Computed values

crystal  space group  case  functional  remark  result
BSF  P2$_1$/m, No. 11  neutral S interstitial (S$_{i}$), 24-atom cell  HSE06+D3  -  calculated widest gap near the Fermi level 4.045 eV; calculated gap between filled and empty levels 4.045 eV
Hf$_2$IrSi$_2$  P4/mbm, No. 127  -  LDA  doubtful: it includes the strain energy of another functional's geometry  formation energy -1.02 eV per atom
Sc$_3$CoIn$_3$Ge$_2$  P31m, No. 157  -  PBEsol  -  density of states within about 0.4 eV of the Fermi level 0.456 states/eV per atom
Ba2Ir2AlIn7  P2/m  -  PBEsol  -  calculated band gap 0.00 eV
KGa$_3$  F222, No. 22  Sn on the Ga site (Sn$_{Ga}$) (4-fold site), 1 in 18  r2SCAN  -  lattice constant a 8.783 Å; lattice constant b 8.969 Å; lattice constant c 14.95 Å; mean distance from the doped site to its 4 nearest neighbours 2.639 Å; change in volume per atom 2.963 %
PdTeSe  P2$_1$/m, No. 11  -  HSE06  doubtful: it includes the strain energy of another functional's geometry  formation energy -0.34 eV per atom
Ca2SCl2  R-3m  -  PET-OMat-S+D3(BJ) (machine-learned potential)  -  shear modulus (Hill average) 15.38 GPa; Young's modulus (Hill average) 38.72 GPa; Poisson's ratio (Hill average) 0.259
Ca$_2$AlBiO$_6$  P2$_1$/c, No. 14  (010)-oriented surface, 8.4 Å film  LDA  -  electron affinity 5.57 eV
YCuZn  P-62m, No. 189  -  vdW-DF2  -  density of states within about 0.2 eV of the Fermi level 0.719 states/eV per atom
L12-ordered CrPt$_3$  -  (111)-oriented surface, 6.7 Å film  PBEsol  -  density of states within about 0.2 eV of the Fermi level 1.588 states/eV per atom; spin polarisation near the Fermi level 46.51 %; largest spin moment on one atom 2.975 μB
TiS$_2$I$_2$  P-1, No. 2  two-dimensional (2D) nanosheet, 2 layers  rVV10  -  ionization potential 5.91 eV
In$_3$NSb$_2$  I-4m2, No. 119  neutral In vacancy (V$_{In}$) (next to 4 Sb), 30-atom cell  PBEsol  -  density of states within about 0.4 eV of the Fermi level 0.311 states/eV per atom
monoclinic K2RuF2Cl4  C2/m  neutral interstitial Ru, 36-atom cell, from the pure elements  r2SCAN+rVV10  doubtful: it includes the strain energy of another functional's geometry  formation energy 2.36 eV
Zr5Ge3N  P63/mcm  P substituting for N, 1 in 4  SG4  -  density of states within about 0.4 eV of the Fermi level 0.465 states/eV per atom
orthorhombic strontium stannate  Pnma, No. 62  Bi on the Sn site (Bi$_{Sn}$), 1 in 8  r2SCAN  -  lattice constant a 5.783 Å; lattice constant b 8.148 Å; lattice constant c 5.759 Å; mean distance from the doped site to its 6 nearest neighbours 2.180 Å; change in volume per atom 2.357 %
EuHg  Pm-3m  (110) surface, 5.4 Å film  r2SCAN  -  work function 2.88 eV
W4MnCr7Ge2Si2  Fmm2  -  HSE06  -  density of states within about 0.4 eV of the Fermi level 0.299 states/eV per atom; spin polarisation near the Fermi level 13.42 %; largest spin moment on one atom 3.488 μB
SiO2  P-1  Mg substituting for Si (site 2 of 2), 1 in 12  PBEsol+SOC  -  net spin moment of the cell 2 μB; largest spin moment on one atom 0.423 μB; largest orbital moment on one atom, in size 0.003 μB
FeCoPdNi  P4mm  (110) surface, 7.2 Å film  HSE06  -  calculated band gap 0.00 eV
FeAsO$_4$ (ferric arsenate)  Pmn2$_1$, No. 31  Sn on the Fe site (Sn$_{Fe}$), 1 in 4  PBEsol  not the ground state  lattice constant a 5.875 Å; lattice constant b 4.935 Å; lattice constant c 4.750 Å; mean distance from the doped site to its 6 nearest neighbours 2.090 Å; change in volume per atom 2.525 %
Ru$_2$Co$_2$NiSi$_{10}$  -  (110)-oriented film, about 9 Å thick (on the ordered crystal's own axes), with V for the outermost Co  vdW-DF  -  work function 3.93 eV
Fe$_3$O$_4$ (iron(II,III) oxide)  I4$_1$/amd, No. 141  As on the O site (As$_{O}$), 1 in 16  HSE06  doubtful: it includes the strain energy of another functional's geometry  substitution energy 5.33 eV
YGaI4  C2/m  -  rVV10  -  volume 40.2 Å³ per atom
Ga$_2$TeS  -  two-dimensional (2D) nanosheet  HSE06  doubtful  ionization potential 5.31 eV